First-principles data

Compound	Case	Functional	Remark	Result
SiH3 adsorbed on the (321) face of molybdenum with an existing adlayer of 1.8 acac/nm²	1.67 nm² cell, acac: acetylacetonate	rev-vdW-DF2	the layer has a lower arrangement that the search missed	net adsorbate charge (Bader partitioning of the electron density) -0.65 e; adsorption-induced work function change 0.05 eV; ω_max of the adsorbate (harmonic) 2037 1/cm
COOH adsorbed on Ru(0001) with an F precoverage of 11.8 nm⁻²	1.02 nm² cell	rev-vdW-DF2	-	net adsorbate charge (Bader partitioning of the electron density) -0.06 e; adsorption-induced work function change 0.15 eV; ω_max of the adsorbate (harmonic) 2951 1/cm
TiI4 adsorbed on Al-terminated Al3Ti(110) precovered with 17.1 H per nm²	1.4 nm² cell	rev-vdW-DF2	the surface itself rearranges; the layer rearranges into a higher form than its reference, and a lower one may exist; an adsorbed state may be short-lived; it may split as it lands; the search may have missed a lower arrangement of the layer	net adsorbate charge (Bader partitioning of the electron density) -1.20 e; adsorption-induced work function change 0.46 eV; ω_max of the adsorbate (harmonic) 269 1/cm
Al(CH3)2Cl2/D0_23-ZrAl3(110) (Al-terminated)	-	rev-vdW-DF2	-	net adsorbate charge (Bader partitioning of the electron density) -0.94 e; adsorption-induced work function change at a coverage of one adsorbate per 1.47 nm² 0.17 eV; ω_max of the adsorbate (harmonic) 3013 1/cm
Ru(chd)(CO)3 adsorbed on Al-terminated RuAl(100) precovered with 22.3 Ru per nm²	1.61 nm² cell, chd: 1,3-cyclohexadiene	rev-vdW-DF2	the surface itself rearranges; the layer rearranges into a higher form than its reference, and a lower one may exist; an adsorbate's ring lies on the surface, and has nearly left its metal; it may split as it lands; the search may have missed a lower arrangement of the layer	net adsorbate charge (Bader partitioning of the electron density) -1.33 e; adsorption-induced work function change -0.15 eV; ω_max of the adsorbate (harmonic) 2993 1/cm
ZrCl4 on clean TiC(100)	coverage 0.82 per nm², intact	r2SCAN+rVV10	-	Bader net charge on the adsorbed molecule or its fragments -0.52 e; work function change upon adsorption 0.53 eV
AlH(CH3)2 adsorbate on gamma-TiAl(110) (Al termination) precovered with I at 7.3 nm⁻²	1.37 nm² cell	rev-vdW-DF2	the surface itself rearranges; the layer rearranges into a lower form than its reference; an adsorbed state may be short-lived; the layer has a lower arrangement that the search missed; the search may have missed a lower arrangement of the layer; may include a further rebuilding of the surface	net adsorbate charge (Bader partitioning of the electron density) -0.06 e; adsorption-induced work function change -0.12 eV; ω_max of the adsorbate (harmonic) 3029 1/cm
AlCl3 on Al/Sc-terminated Al3Sc(111) with 4.3 preadsorbed N(CH3)2 per nm²	1.16 nm² cell	rev-vdW-DF2	the layer rearranges into a higher form than its reference, and a lower one may exist	net adsorbate charge (Bader partitioning of the electron density) -0.06 e; adsorption-induced work function change 0.85 eV; ω_max of the adsorbate (harmonic) 514 1/cm
Co(EtCp)2 adsorbed on Si-terminated CoSi2(111) precovered with 4.0 CH3 per nm²	1.49 nm² cell	rev-vdW-DF2	includes a transfer of charge that depends on the cell, and is probably overstated	net adsorbate charge (Bader partitioning of the electron density) 0.42 e; adsorption-induced work function change -1.31 eV; ω_max of the adsorbate (harmonic) 3151 1/cm
Ti(CH3)2Cp adsorbed on Si/Ti-terminated Ti5Si3(0001)	-	rev-vdW-DF2	the program warned about an electronic state	net adsorbate charge (Bader partitioning of the electron density) -0.97 e; adsorption-induced work function change at a coverage of one adsorbate per 1.44 nm² -0.60 eV; ω_max of the adsorbate (harmonic) 3104 1/cm
SiH2CH3 adsorbed on Si-terminated tetragonal MoSi2(112) precovered with 3.6 (Cp) per nm²	1.65 nm² cell	rev-vdW-DF2	the layer rearranges into a higher form than its reference, and a lower one may exist; the search may have missed a lower arrangement of the layer	net adsorbate charge (Bader partitioning of the electron density) -0.33 e; adsorption-induced work function change -0.11 eV; ω_max of the adsorbate (harmonic) 3085 1/cm
Ir(CH2CHCH)(CO)3/Ir(100)	-	rev-vdW-DF2	-	net adsorbate charge (Bader partitioning of the electron density) -0.38 e; adsorption-induced work function change at a coverage of one adsorbate per 1.86 nm² -0.06 eV; ω_max of the adsorbate (harmonic) 3023 1/cm
GaEt3 adsorbed on bare β-Si3N4(0001)	coverage 0.67 per nm², intact	r2SCAN+rVV10	partly dissociated, with a bond stretched by over 18%; the surface is metastable, as it has a lower form; at best metastable, as a reacted form is lower in r2SCAN+rVV10	Bader net charge on the adsorbed molecule or its fragments -0.03 e; VL shift upon adsorption -1.14 eV
Ni(CH2CHCH2)Cp adsorbed on Si-terminated NiSi2(111) precovered with 5.2 H per nm²	1.15 nm² cell	rev-vdW-DF2	-	net adsorbate charge (Bader partitioning of the electron density) -0.57 e; adsorption-induced work function change -0.80 eV; ω_max of the adsorbate (harmonic) 3158 1/cm
Cl/WSi2(112) (tetragonal, Si termination, F precoverage 14.5 nm⁻²)	1.24 nm² cell	rev-vdW-DF2	the surface itself rearranges; the layer rearranges into a lower form than its reference; the layer has a lower arrangement that the search missed; may include a further rebuilding of the surface	net adsorbate charge (Bader partitioning of the electron density) -0.64 e; adsorption-induced work function change -0.04 eV; ω_max of the adsorbate (harmonic) 322 1/cm
Ni(CH2CHCH2)Cp adsorbed on Ni/Si-terminated NiSi(111) precovered with 1.9 (Cp) per nm²	1.54 nm² cell	rev-vdW-DF2	-	net adsorbate charge (Bader partitioning of the electron density) -0.73 e; adsorption-induced work function change -0.15 eV; ω_max of the adsorbate (harmonic) 3155 1/cm
I adatom on Si-terminated NbSi2(10-12) at an Si precoverage of 9.8 nm⁻²	1.53 nm² cell	rev-vdW-DF2	-	net adsorbate charge (Bader partitioning of the electron density) -0.42 e; adsorption-induced work function change 0.00 eV; ω_max of the adsorbate (harmonic) 126 1/cm
CH3C(CH2)(CH3)NH2 adsorbed on Co(0001)	-	rev-vdW-DF2	-	net adsorbate charge (Bader partitioning of the electron density) -0.25 e; adsorption-induced work function change at a coverage of one adsorbate per 0.85 nm² -1.38 eV; ω_max of the adsorbate (harmonic) 3382 1/cm
adsorption system of SiF4 on hydroxylated HfO2(001) (monoclinic phase), 7.6 bridging OH nm^-2	coverage 0.95 per nm², intact	r2SCAN+rVV10	-	Bader net charge on the adsorbed molecule or its fragments -0.04 e; VL shift upon adsorption 0.78 eV
atomic H on the (110) facet of RuSi in the CsCl structure, Ru/Si-terminated, precovered with 15.4 F per square nanometre	0.97 nm² cell	rev-vdW-DF2	the surface itself rearranges; the layer rearranges into a lower form than its reference; an adsorbed state may be short-lived; the layer has a lower arrangement that the search missed; the search may have missed a lower arrangement of the layer; may include a further rebuilding of the surface; the layer is metastable	net adsorbate charge (Bader partitioning of the electron density) -0.27 e; adsorption-induced work function change -0.01 eV; ω_max of the adsorbate (harmonic) 1841 1/cm
SiMe3(OMe) adsorbed on Si(111), with one H on each top Si atom	coverage 0.87 per nm², intact	r2SCAN+rVV10	-	Bader net charge on the adsorbed molecule or its fragments -0.02 e; VL shift upon adsorption -0.26 eV
SiH2I2 on hydroxyl-covered β-Ga2O3(010), terminal OH density 5.8 nm⁻², bridging OH density 5.8 nm⁻²	coverage 0.73 per nm², intact	r2SCAN+rVV10	at best metastable, as a reacted form is lower in r2SCAN+rVV10	Bader net charge on the adsorbed molecule or its fragments 0.05 e; VL shift upon adsorption 0.03 eV
OH on Al/Rh-terminated RhAl(110) with 3.0 preadsorbed AlCl per nm²	1.01 nm² cell	rev-vdW-DF2	the search may have missed a lower arrangement of the layer	net adsorbate charge (Bader partitioning of the electron density) -0.76 e; adsorption-induced work function change -0.26 eV; ω_max of the adsorbate (harmonic) 3690 1/cm
RhCl(PF3)2 adsorbed on Rh(211) with an Al precoverage of 5.6 nm⁻²	1.78 nm² cell	rev-vdW-DF2	an adsorbed state may be short-lived; it may split as it lands	net adsorbate charge (Bader partitioning of the electron density) -1.23 e; adsorption-induced work function change 0.23 eV; ω_max of the adsorbate (harmonic) 832 1/cm